transition-state theory on HSE06-D3(BJ)//r²SCAN+rVV10 run on a-Si3N4 surface bearing 4.3 NH2 groups and 4.3 NH groups per nm², reaction N-H* + MoO2Br2 → N-MoOBr2(OH)*, lateral cell area 1.16 nm², under 10 Pa of gas (remark: r2SCAN+rVV10 missed its lab check on sticking probabilities; a lower path may exist; its edge-sharing tetrahedra may be unusually reactive; one patch of a glass that a learned potential made; the slab has a lower form; with estimated vibrations) finished: decadic logarithm of the rate coefficient in s⁻¹ for reaction out of the adsorbed state at 250 °C = 5.5
transition-state theory on optB88-vdW//r²SCAN+rVV10 run on clean Cu(111), reaction Hthd → C11H19O2* + H* (by C-H scission; Hthd = 2,2,6,6-tetramethyl-3,5-heptanedione (enol)), lateral cell area 1.48 nm², under 10 Pa of gas (remark: r2SCAN+rVV10 missed its lab check on sticking probabilities; with estimated vibrations) finished: decadic logarithm of the rate coefficient in s⁻¹ for reaction out of the adsorbed state at 250 °C = -0.3
transition-state theory on optB88-vdW//r²SCAN+rVV10 run on hydroxylated monoclinic ZrO2(-111) with 4.5 bridging OH nm⁻², reaction O-H* + HfCl4 → O-HfCl3* + HCl at a full inhibitor layer of (dimethylamino)trimethylsilane (bound by SiMe3(NMe2) + H* → SiC3H9* + C2H7N; 3.0 per nm²), lateral cell area 1.33 nm², under 10 Pa of gas (remark: not checked against measurements; a higher saddle may lie on the way; from a constrained structure, not a true saddle; the true top may be higher; with estimated vibrations) finished: decadic logarithm of the rate coefficient in s⁻¹ for reaction out of the adsorbed state at 250 °C = -0.4
transition-state theory on HSE06-D3(BJ)//r²SCAN+rVV10 run on a-Al2O3 (7.2 OH/nm²), reaction Mo(CO)6 → Mo(CO)5* + CO at a full inhibitor layer of ethanethiol (bound by EtSH + OH* → C2H5S* + H2O; 4.5 per nm²), lateral cell area 1.11 nm², under 10 Pa of gas (remark: not checked against measurements; from a constrained structure, not a true saddle; one patch of a glass that a learned potential made; the slab has a lower form; with estimated vibrations) finished: decadic logarithm of the rate coefficient in s⁻¹ for reaction out of the adsorbed state at 250 °C = -14.4
transition-state theory on optB88-vdW//r²SCAN+rVV10 run on bare Mo(110), reaction [C4H9S]* + Mo(PhEt)2 → [C4H9S]Mo(PhEt)* + PhEt (Mo(PhEt)2 = bis(ethylbenzene)molybdenum) at a full inhibitor layer of butanethiol (bound by BuSH → C4H9S* + ½ H2; 5.9 per nm²), 1.54 nm² cell, gas at 10 Pa (remark: not checked against measurements; from a constrained structure, not a true saddle; its electronic state is in doubt; with estimated vibrations) finished: decadic logarithm of the rate coefficient in s⁻¹ for reaction out of the adsorbed state at 250 °C = -63.2
transition-state theory on optB88-vdW//r²SCAN+rVV10 run on clean Ru(0001), reaction [CHO2]* + Hf(NMe2)4 → NMe2* + [CHO2]Hf(NMe2)3* (Hf(NMe2)4 = tetrakis(dimethylamido)hafnium) at a full inhibitor layer of HCOOH (bound by HCOOH → CHO2* + ½ H2; 7.6 per nm²), lateral cell area 1.57 nm², under 10 Pa of gas (remark: not checked against measurements; an inhibitor lifts off the surface, over an unknown barrier; includes a rearrangement of the surface; with estimated vibrations) finished: decadic logarithm of the rate coefficient in s⁻¹ for reaction out of the adsorbed state at 250 °C = -12.1
transition-state theory on rev-vdW-DF2//r²SCAN+rVV10 run on methylated amorphous SiO2 (a model of SiOCH), with 2.8 Si-CH3 and 1.4 OH per nm², reaction O-[C4H12NSi]* + HfCl4 → O-HfCl3* + [C4H12NSi]Cl at a full inhibitor layer of bis(dimethylamino)dimethylsilane (bound by SiMe2(NMe2)2 + H* → SiC4H12N* + C2H7N; 0.7 per nm²), 1.45 nm² cell, gas at 10 Pa (remark: not checked against measurements; one patch of a glass that a learned potential made; the slab may have a lower form; with estimated vibrations) finished: decadic logarithm of the rate coefficient in s⁻¹ for reaction out of the adsorbed state at 250 °C = -4.3
transition-state theory on optB88-vdW//r²SCAN+rVV10 run on bare TiN(100), reaction Mo(PhEt)2 → Mo(PhEt)* + PhEt* (Mo(PhEt)2 = bis(ethylbenzene)molybdenum) at a full inhibitor layer of butylphosphonic acid (bound by BuPO3H2 → PC4H10O3* + ½ H2; 5.6 per nm²), less one molecule per cell,, 1.78 nm² cell, gas at 10 Pa (remark: not checked against measurements; a structure isn't fully relaxed; a surface atom is drawn up, over an unknown barrier; from a constrained structure, not a true saddle; its electronic state is in doubt; the top may be a constrained point on the way into the layer; with estimated vibrations) finished: decadic logarithm of the rate coefficient in s⁻¹ for reaction out of the adsorbed state at 250 °C = -65.6
transition-state theory on HSE06-D3(BJ)//r²SCAN+rVV10 run on a-Ta2O5 (4.7 OH/nm²), reaction Hf(NMe2)4 → HfC8H24N4(H2)* (in which the surface's O-H bond parts, with what it took from the surface in brackets; Hf(NMe2)4 = tetrakis(dimethylamido)hafnium) at a full inhibitor layer of bis(dimethylamino)dimethylsilane (bound by SiMe2(NMe2)2 + H* → SiC4H12N* + C2H7N; 3.1 per nm²), less one molecule per cell,, lateral cell area 1.27 nm², under 10 Pa of gas (remark: not checked against measurements; a lower path may exist; from a constrained structure, not a true saddle; one patch of a glass that a learned potential made; the slab has a lower form; with estimated vibrations) finished: decadic logarithm of the rate coefficient in s⁻¹ for reaction out of the adsorbed state at 250 °C = -0.4
transition-state theory on HSE06-D3(BJ)//r²SCAN+rVV10 run on Cu2O(100) with 5.6 bridging OH per nm² (a model of copper's native oxide), reaction O-H* + Hf(NMe2)4 → O-Hf(NMe2)3* + HNMe2 (Hf(NMe2)4 = tetrakis(dimethylamido)hafnium) at a full inhibitor layer of butylphosphonic acid (bound by BuPO3H2 + OH* → PC4H10O3* + H2O; 5.6 per nm²), less one molecule per cell,, 1.43 nm² cell, gas at 10 Pa (remark: not checked against measurements; a surface atom is drawn up, over an unknown barrier; from a constrained structure, not a true saddle; the reference layer relaxed to a lower form; with estimated vibrations) finished: decadic logarithm of the rate coefficient in s⁻¹ for reaction out of the adsorbed state at 250 °C = -62.3
transition-state theory on optB88-vdW//r²SCAN+rVV10 run on amorphous TiO2 with 4.1 OH per nm², reaction HfCl4 → HfCl4* (between the inhibitors) at a full inhibitor layer of trimethoxy(propyl)silane (bound by Si(nPr)(OMe)3 + H* → SiC5H13O2* + CH4O; 2.0 per nm²), 1.46 nm² cell, gas at 10 Pa (remark: not checked against measurements; from a constrained structure, not a true saddle; one patch of a glass that a learned potential made; the top may be a constrained point on the way into the layer; with estimated vibrations) finished: decadic logarithm of the rate coefficient in s⁻¹ for reaction out of the adsorbed state at 250 °C = 4.7
transition-state theory on optB88-vdW//r²SCAN+rVV10 run on amorphous HfO2 with 6.7 OH per nm², reaction O-H* + HfCp2Me2 → O-Hf(C5H5)Me2* + CpH (HfCp2Me2 = bis(cyclopentadienyl)dimethylhafnium) at a full inhibitor layer of trimethoxy(propyl)silane (bound by Si(nPr)(OMe)3 + H* → SiC5H13O2* + CH4O; 2.5 per nm²), less one molecule per cell,, 1.19 nm² cell, gas at 10 Pa (remark: not checked against measurements; from a constrained structure, not a true saddle; one patch of a glass that a learned potential made; with estimated vibrations) finished: decadic logarithm of the rate coefficient in s⁻¹ for reaction out of the adsorbed state at 250 °C = -14.9
transition-state theory on rev-vdW-DF2//r²SCAN+rVV10 run on AlN(0001) with three NH2 and one NH3 per four surface Al atoms, reaction N-H* + MoOCl4 → N-MoCl4(OH)*, lateral cell area 1.00 nm², under 10 Pa of gas (remark: this method missed its lab check on sticking probabilities; an electron probably moves on adsorption; other bonds change too; the adsorbed molecule is an ion; the polar slab has an unscreened field; with estimated vibrations) finished: decadic logarithm of the rate coefficient in s⁻¹ for reaction out of the adsorbed state at 250 °C = 0.7
transition-state theory on optB88-vdW//r²SCAN+rVV10 run on clean W(110), reaction AlMe2(OiPr) → AlC4H10O* + CH3* (AlMe2(OiPr) = isopropoxodimethylaluminium) at a full inhibitor layer of (dimethylamino)trimethylsilane (bound by SiMe3(NMe2) → SiC5H14N* + ½ H2; 2.0 per nm²), lateral cell area 1.48 nm², under 10 Pa of gas (remark: not checked against measurements; from a constrained structure, not a true saddle; the top may be a constrained point on the way into the layer; with estimated vibrations) finished: decadic logarithm of the rate coefficient in s⁻¹ for reaction out of the adsorbed state at 250 °C = 1.2